cobalt disilicide [#225], (111) cleavage through a layer of substitutional Al on Si sites, fluorite-type structure, 2.05 Al per nm² or 1 per 4 primitive cells of the plane, neutral cell, cut between atomic planes 1.53 Å apart, with Si outermost on both sides
functional: r2SCAN+rVV10 on r2SCAN geometries
remark: not checked against measurements
change in work of separation per Al solute atom vs. the undoped crystal, without surface relaxation: 0.09 eV
ideal cleavage strength (rigid separation, estimated at the opening where the r2SCAN stress peaks): 30.8 GPa
relative change in cohesive strength vs. the pure crystal (estimated at the r2SCAN peak-stress separation): -3.3 %